monoclinic ZrO2 (space group P21/c, monoclinic), point defect Pd(Zr), net spin 1 μB at charge -3 and 0 μB at charge -4 by HSE06 (remark: it has rearranged away from the named sites; a lower electronic state was found; the host also self-traps holes; such energies were too low in their lab check) => photon energy of vertical emission on hole capture at charge -4, if radiative 2.74 eV
beta-Si3N4, (V(N)–O(N)) defect complex, on the N site with 3 Si neighbours at a mean 1.73 Å and the N site with 3 Si neighbours at a mean 1.74 Å, net spin 0 μB at charge +2 and 1 μB at charge +1, in a metastable form at charge +1 by r2SCAN (remark: one charge is never the lowest (negative U); the pair isn't bound at some charges; such energies were too low in their lab check) => vertical emission energy for radiative capture of an electron by the defect in charge state +2 1.67 eV, vertical optical transition energy for electron ionization at q = +1 3.43 eV, photon energy of vertical emission on hole capture at charge +1, if radiative 1.56 eV, vertical optical ionization energy, hole to the valence band, initial charge state +2 3.32 eV
cubic GaP, point defect Ir(Ga), net spin 3 μB at charge -1 and 2 μB at charge -2 by HISS (remark: the spin is unsure; such values missed their lab check) => vertical emission energy for radiative capture of an electron by the defect in charge state -1 0.19 eV, vertical optical transition energy for electron ionization at q = -2 0.62 eV, photon energy of vertical emission on hole capture at charge -2, if radiative 1.92 eV, vertical optical ionization energy, hole to the valence band, initial charge state -1 2.35 eV
C (space group Fd-3m, cubic), (H(i)–Si(C)) defect complex, net spin 1 μB at charge 0 and 0 μB at charge -1, in a metastable form at charge -1 by HSE06 (remark: the pair isn't bound at some charges; such energies were too low in their lab check) => vertical emission energy for radiative capture of an electron by the defect in charge state 0 1.34 eV, vertical optical transition energy for electron ionization at q = -1 1.65 eV, photon energy of vertical emission on hole capture at charge -1, if radiative 3.64 eV, vertical optical ionization energy, hole to the valence band, initial charge state 0 3.96 eV
hexagonal La2O3 (space group P-3m1, trigonal), point defect C(O), net spin 2 μB at charge +2 and 1 μB at charge +1 by DD-r2SCAN (remark: one charge is never the lowest (negative U); such values missed their lab check) => vertical emission energy for radiative capture of an electron by the defect in charge state +2 1.46 eV, vertical optical transition energy for electron ionization at q = +1 3.58 eV
monoclinic HfO2 (space group P21/c, monoclinic), (V(O)–Lu(Hf)) defect complex, on the O site with 3 Hf neighbours at a mean 2.08 Å, net spin 0 μB at charge -1 and 1 μB at charge -2 by HISS (remark: the pair isn't bound at some charges; the host also self-traps holes; such values missed their lab check) => photon energy of vertical emission on hole capture at charge -2, if radiative 5.47 eV
α-Al2O3 (space group R-3c), Si on Al's site next to interstitial H, net spin 1 μB at charge +1 and 0 μB at charge 0, in a metastable form at charge 0 by DD-r2SCAN (remark: one charge is never the lowest (negative U); such values missed their lab check) => vertical emission energy for radiative capture of an electron by the defect in charge state +1 1.93 eV, vertical optical transition energy for electron ionization at q = 0 7.20 eV, photon energy of vertical emission on hole capture at charge 0, if radiative 2.95 eV, vertical optical ionization energy, hole to the valence band, initial charge state +1 8.22 eV
beta-Ga2O3 (space group C2/m), Co on Ga's site, on the Ga site with 6 O neighbours at a mean 2.00 Å, net spin 1 μB at charge +1 and 0 μB at charge 0 by DD-r2SCAN (remark: the spin is unsure; a lower electronic state was found; such values missed their lab check) => vertical emission energy for radiative capture of an electron by the defect in charge state +1 3.41 eV, vertical optical transition energy for electron ionization at q = 0 4.83 eV
4H-SiC, (Ti(Si)–P(C)) defect complex, on the quasi-cubic site of C and the quasi-cubic site of Si, net spin 0 μB at charge +1 and 1 μB at charge 0 by r2SCAN (remark: such energies were too low in their lab check) => vertical emission energy for radiative capture of an electron by the defect in charge state +1 0.25 eV, vertical optical transition energy for electron ionization at q = 0 0.90 eV, photon energy of vertical emission on hole capture at charge 0, if radiative 1.71 eV, vertical optical ionization energy, hole to the valence band, initial charge state +1 2.35 eV
tetragonal SrTiO3 (space group I4/mcm, tetragonal), point defect Cr(Ti), net spin 0 μB at charge +2 and 1 μB at charge +1 by r2SCAN (remark: the same atoms are lower as another defect; depends on the cell's size; may include a distortion of the host itself; such energies were too low in their lab check) => vertical emission energy for radiative capture of an electron by the defect in charge state +2 1.01 eV, vertical optical ionization energy, hole to the valence band, initial charge state +2 1.29 eV
c-BN, point defect V(B), net spin 1 μB at charge -2 and 0 μB at charge -3 by HISS (remark: such values missed their lab check) => vertical emission energy for radiative capture of an electron by the defect in charge state -2 2.05 eV, vertical optical transition energy for electron ionization at q = -3 3.38 eV, photon energy of vertical emission on hole capture at charge -3, if radiative 3.27 eV, vertical optical ionization energy, hole to the valence band, initial charge state -2 4.60 eV
cubic Y2O3 (space group Ia-3), Co on Y's site, on the Y site with 6 O neighbours at a mean 2.28 Å, net spin 3 μB at charge -1 and 2 μB at charge -2, in a metastable form at charge -1 by HSE06 (remark: the host also self-traps holes; such energies were too low in their lab check) => photon energy of vertical emission on hole capture at charge -2, if radiative 3.47 eV
alpha-quartz GeO2 (space group P3121), Mg on Ge's site, net spin 1 μB at charge -1 and 0 μB at charge -2 by HISS (remark: such values missed their lab check) => vertical emission energy for radiative capture of an electron by the defect in charge state -1 1.82 eV, vertical optical transition energy for electron ionization at q = -2 4.63 eV, photon energy of vertical emission on hole capture at charge -2, if radiative 2.28 eV, vertical optical ionization energy, hole to the valence band, initial charge state -1 5.10 eV
B4 ZnO, (H(i)–N(O)) defect complex, net spin 1 μB at charge +1 and 0 μB at charge 0, in a metastable form at charge 0 by DD-r2SCAN (remark: such values missed their lab check) => vertical emission energy for radiative capture of an electron by the defect in charge state +1 1.16 eV, vertical optical transition energy for electron ionization at q = 0 3.14 eV, photon energy of vertical emission on hole capture at charge 0, if radiative 0.21 eV, vertical optical ionization energy, hole to the valence band, initial charge state +1 2.19 eV
bixbyite In2O3 (space group Ia-3), Cd on In's site, on the In site with 6 O neighbours at a mean 2.19 Å, net spin 1 μB at charge 0 and 0 μB at charge -1 by HISS (remark: such values missed their lab check) => vertical emission energy for radiative capture of an electron by the defect in charge state 0 1.75 eV, vertical optical transition energy for electron ionization at q = -1 3.15 eV
zircon-type HfSiO4, point defect Bi(Hf), net spin 0 μB at charge +1 and 1 μB at charge 0 by r2SCAN (remark: such energies were too low in their lab check) => vertical emission energy for radiative capture of an electron by the defect in charge state +1 3.89 eV, vertical optical transition energy for electron ionization at q = 0 5.73 eV, photon energy of vertical emission on hole capture at charge 0, if radiative 0.26 eV, vertical optical ionization energy, hole to the valence band, initial charge state +1 2.10 eV
α-quartz SiO2, (V(O)–Zr(Si)) defect complex, net spin 0 μB at charge +2 and 1 μB at charge +1, in a metastable form at charge +2 by HSE06 (remark: one charge is never the lowest (negative U); such energies were too low in their lab check) => vertical emission energy for radiative capture of an electron by the defect in charge state +2 2.99 eV, vertical optical ionization energy, hole to the valence band, initial charge state +2 4.83 eV
diamond cubic Si (space group Fd-3m), O on Si's site, net spin 1 μB at charge +1 and 0 μB at charge 0 by HSE06 (remark: it has rearranged away from the named sites; a lower electronic state was found; such energies were too low in their lab check) => vertical emission energy for radiative capture of an electron by the defect in charge state +1 0.70 eV, vertical optical ionization energy, hole to the valence band, initial charge state +1 0.44 eV
HfZrO4 (space group Pc), Zn on Hf's site, net spin 1 μB at charge -1 and 0 μB at charge -2 by HISS (remark: one charge is never the lowest (negative U); such values missed their lab check) => vertical emission energy for radiative capture of an electron by the defect in charge state -1 3.35 eV, vertical optical transition energy for electron ionization at q = -2 6.36 eV
wurtzite AlN (space group P63mc), C on N's site next to a vacancy of Al, net spin 0 μB at charge 0 and 1 μB at charge -1, in a metastable form at charge 0 by HSE06 (remark: one charge is never the lowest (negative U); the same atoms are lower as another defect; a lower electronic state was found; such energies were too low in their lab check) => vertical emission energy for radiative capture of an electron by the defect in charge state 0 4.53 eV, vertical optical transition energy for electron ionization at q = -1 5.45 eV, photon energy of vertical emission on hole capture at charge -1, if radiative 0.15 eV, vertical optical ionization energy, hole to the valence band, initial charge state 0 1.06 eV
cubic Sc2O3 (space group Ia-3), vacancy of O, net spin 0 μB at charge +2 and 1 μB at charge +1 by HISS (remark: such values missed their lab check) => vertical emission energy for radiative capture of an electron by the defect in charge state +2 1.42 eV, vertical optical transition energy for electron ionization at q = +1 3.86 eV, photon energy of vertical emission on hole capture at charge +1, if radiative 2.80 eV, vertical optical ionization energy, hole to the valence band, initial charge state +2 5.23 eV
sphalerite-type CdTe, point defect Ru(Cd), net spin 3 μB at charge +1 and 4 μB at charge 0, in a metastable form at charge +1 by HISS (remark: a lower electronic state was found; one charge would lose its carrier to a band; such values missed their lab check) => vertical emission energy for radiative capture of an electron by the defect in charge state +1 1.61 eV, vertical optical ionization energy, hole to the valence band, initial charge state +1 0.23 eV
fluorite CaF2, point defect V(Ca), net spin 1 μB at charge -1 and 0 μB at charge -2 by DD-r2SCAN (remark: such values missed their lab check) => vertical emission energy for radiative capture of an electron by the defect in charge state -1 4.71 eV, vertical optical transition energy for electron ionization at q = -2 11.44 eV, photon energy of vertical emission on hole capture at charge -2, if radiative 1.32 eV, vertical optical ionization energy, hole to the valence band, initial charge state -1 8.05 eV